compound; symmetry; functional; calculated band-gap energy [eV]
SrCoSi6; P4/mmm; vdW-DF2; 0.00
tetragonal CsIn2ClBr2; I4/mmm; LDA; 1.95